Crystal; Case; Theory; Ground-state Bader charge of Ir [e]; Bader charge of Ir with the core hole (hole charge included) [e]
bare Ir(111); "surface Ir atom (bonded to 9 Ir, and to 2 C of the adsorbate; 0.1 Å above the adsorbate-free surface's top heavy atom; one of 2 alike) beside intact adsorbed benzene, coverage 0.98 per nm²"; r2SCAN on r2SCAN+rVV10 geometries; 0.05; -0.11